DFT results

Within r2SCAN+rVV10//rev-vdW-DF2, Rh(MeCp)(chd) adsorbed on Rh(111) precovered with 10.2 H per nm² (1.57 nm² cell, chd: 1,3-cyclohexadiene) (remark: the same calculation in rev-vdW-DF2 missed its lab check on clean surfaces; the slab's lower magnetic state isn't used) is found to have an Ead (negative = bound) of -1.61 eV and a change in adsorption energy relative to the clean surface (positive = weaker binding) of 0.12 eV.
Within optB88-vdW//rev-vdW-DF2, adsorbed HF on θ-CuAl₂(101) with mixed Al/Cu termination (remark: the same calculation in rev-vdW-DF2 missed its lab check) is found to have an Ead (negative = bound) of -0.27 eV.
Within optB88-vdW//rev-vdW-DF2, H2O adsorbed on Ru(0001) precovered with 11.8 F per nm² (1.02 nm² cell) (remark: the same calculation in rev-vdW-DF2 missed its lab check on clean surfaces) is found to have an Ead (negative = bound) of -1.47 eV and a change in adsorption energy relative to the clean surface (positive = weaker binding) of -0.87 eV.
Within RPBE//rev-vdW-DF2, MoO₂Br₂(ads) on C₂H₅-precovered Mo(110) with a C₂H₅ areal density of 3.6 × 10^14 cm⁻² (slab cell with a surface area of 1.12 nm²) (remark: the same calculation in rev-vdW-DF2 missed its lab check on clean surfaces; the layer rearranges into a higher form than its reference, and a lower one may exist) is found to have an Ead (negative = bound) of -2.43 eV.
a SiCl₃CH₂CHCH₂ surface species on NiSi(010) with Ni and Si in the outermost layer (axis lengths b < a < c) was studied in r2SCAN+rVV10//rev-vdW-DF2 (remark: the same calculation in rev-vdW-DF2 missed its lab check), where its Ead (negative = bound) equals -2.49 eV and its ΔEf [CH₄(g)/SiH₄(g)/HCl(g)/H₂(g) reference] equals -1.83 eV.
Within RPBE-D3//r2SCAN+rVV10, Si₂H₆/m-HfO₂(001) (clean surface) (undissociated, 0.95 molecules/nm²) (remark: not checked against measurements; the surface is metastable, as it has a lower form; at best metastable, as a reacted form is lower in r2SCAN+rVV10; a bond of the surface opens) is found to have an energy of adsorption, negative when adsorption is favorable of -1.10 eV.
MgCp2 adsorbed on bare hexagonal La2O3(0001) (coverage 0.83 per nm², intact) was studied in rev-vdW-DF2//r2SCAN+rVV10 (remark: not checked against measurements; partly dissociated, with a bond stretched by over 18%), where its energy of adsorption, negative when adsorption is favorable equals -1.07 eV.
Ta(NtBu)(NEt2)3 adsorbed on Si0.5Ge0.5(100), with OH on each dimer's Si and H on its Ge, on alternate sides of the row (coverage 0.41 per nm², intact) was studied in ωB97M-V//r2SCAN+rVV10 (remark: not checked against measurements; one random arrangement of the alloy), where its energy of adsorption, negative when adsorption is favorable equals -1.18 eV.
Within RPBE//rev-vdW-DF2, Al(CH3)ClF adsorbed on Al-terminated D023-ZrAl3(110) (remark: the same calculation in rev-vdW-DF2 missed its lab check) is found to have an Ead (negative = bound) of -1.26 eV and an E_form (ref. Al(s), CH₄(g), HCl(g), HF(g), H₂(g)) of -2.92 eV.
Within r2SCAN+rVV10, Si₂Cl₆ adsorbed on chlorinated rutile TiO₂(110) with 2.6 terminal and 2.6 bridging Cl per nm² (undissociated, 0.87 molecules/nm²) (remark: not checked against measurements; depends on the slab's thickness) is found to have an energy of adsorption, negative when adsorption is favorable of -0.67 eV.
SiH₂Cl₂ on NiSi₂(111) with Si termination and an Ni precoverage of 15.6 per nm² (slab cell with a surface area of 1.15 nm²) was studied in optB88-vdW//rev-vdW-DF2 (remark: the same calculation in rev-vdW-DF2 missed its lab check on clean surfaces; an adsorbed state may be short-lived; it may split as it lands), where its Ead (negative = bound) equals -1.65 eV.
Within r2SCAN+rVV10, Ta(NtBu)(NEt2)3 adsorbed on Si(110), with one H on each top Si atom (undissociated, 0.60 molecules/nm²) (remark: not checked against measurements) is found to have an energy of adsorption, negative when adsorption is favorable of -0.80 eV.
Within HSE06-D3//r2SCAN+rVV10, SiH₂Cl₂ on AlN(0001) covered by F at three-quarters of a monolayer, counted per top Al atom (undissociated, 1.00 molecules/nm²) (remark: not checked against measurements; the slab has an unscreened polarization field; at best metastable, as a reacted form is lower in r2SCAN+rVV10; a bond of the surface opens) is found to have an energy of adsorption, negative when adsorption is favorable of -1.75 eV.
Within rev-vdW-DF2, AlH3(N(CH3)3) adsorbed on Pt(111) (remark: this method missed its lab check) is found to have an Ead (negative = bound) of -0.49 eV and a formation energy w.r.t. Al(s) + CH₄(g) + NH₃(g) + H₂(g) of 2.12 eV.
F₂ on pristine cubic (bixbyite) In₂O₃(111) (undissociated, 0.56 molecules/nm²) was studied in RPBE-D3//r2SCAN+rVV10 (remark: not checked against measurements; at best metastable, as a reacted form is lower in r2SCAN+rVV10), where its energy of adsorption, negative when adsorption is favorable equals -0.24 eV.
C2H5SH adsorbed on bare Ni(100) (undissociated, 1.04 molecules/nm²) was studied in vdW-DF2 (remark: the same calculation in r2SCAN+rVV10 missed its lab check; at best metastable, as a reacted form is lower in r2SCAN+rVV10), where its energy of adsorption, negative when adsorption is favorable equals -0.92 eV.
Within rev-vdW-DF2, SiMe2(NMe2)2 adsorbed on bare TiN(111), ending in Ti (undissociated, 1.08 molecules/nm²) (remark: the same calculation in r2SCAN+rVV10 missed its lab check; at best metastable, as a reacted form is lower in r2SCAN+rVV10) is found to have an energy of adsorption, negative when adsorption is favorable of -1.39 eV.
Within HSE06-D3//r2SCAN+rVV10, CO on the bare InAs(110) surface (undissociated, 0.64 molecules/nm²) (remark: the same calculation in r2SCAN+rVV10 missed its lab check) is found to have an energy of adsorption, negative when adsorption is favorable of -0.36 eV.
Within HSE06-D3//r2SCAN+rVV10, acetylacetone (enol) adsorbed on 4H-SiC(000-1), with one H on each top C atom (undissociated, 1.02 molecules/nm²) (remark: not checked against measurements) is found to have an energy of adsorption, negative when adsorption is favorable of -0.59 eV.
Within rev-vdW-DF2//r2SCAN+rVV10, EtSH adsorbed on a free monolayer of MoSe2 (coverage 0.66 per nm², intact) (remark: not checked against measurements) is found to have an energy of adsorption, negative when adsorption is favorable of -0.32 eV.
Ir(hfac)(CO)2 adsorbed on Ir(211) precovered with 2.2 B per nm² (1.82 nm² cell, hfac: hexafluoroacetylacetonate) was studied in r2SCAN+rVV10//rev-vdW-DF2 (remark: the same calculation in rev-vdW-DF2 missed its lab check on clean surfaces), where its Ead (negative = bound) equals -3.90 eV.
Within r2SCAN+rVV10//rev-vdW-DF2, Al(dmap)I2 adsorbed on Al-terminated Ni2Al3(10-11) (dmap: 1-dimethylamino-2-propoxide) (remark: the same calculation in rev-vdW-DF2 missed its lab check; some starts fell apart, so it may be short-lived) is found to have an Ead (negative = bound) of -2.10 eV and a formation energy relative to Al(s), CH₄(g), H₂O(g), NH₃(g), HI(g) and H₂(g) of -0.98 eV.
Within optB88-vdW//rev-vdW-DF2, SiH₃CH₃ on the Si-terminated PtSi(011) surface (axes b < a < c) with a precoverage of 17.7 Pt per nm² (slab cell with a surface area of 1.58 nm²) (remark: the same calculation in rev-vdW-DF2 missed its lab check on clean surfaces; an adsorbed state may be short-lived; it may split as it lands) is found to have an Ead (negative = bound) of -0.47 eV and a change in adsorption energy relative to the clean surface (positive = weaker binding) of -0.09 eV.
HCl on NbSi₂(101̄2) with Si termination and an F precoverage of 13.7 per nm² (slab cell with a surface area of 1.53 nm²) was studied in RPBE//rev-vdW-DF2 (remark: the same calculation in rev-vdW-DF2 missed its lab check on clean surfaces; the surface itself rearranges; may include a further rebuilding of the surface), where its Ead (negative = bound) equals 0.05 eV and its change in adsorption energy relative to the clean surface (positive = weaker binding) equals 0.03 eV.